Computed values

| Crystal | Symmetry | System | Method | Result |
|---|---|---|---|---|
| MgTi2Rh3 | P4/mmm | - | PET-OMat-S (machine-learned potential) | volume 15 A^3/atom |
| rocksalt magnesium selenide | - | (110) plane strained biaxially by +4.5% | PET-OMAD-S+D3(BJ) (machine-learned potential) | strain-induced change in total energy 32.62 meV per atom; mean in-plane normal stress in the tension-positive convention 5.574 GPa |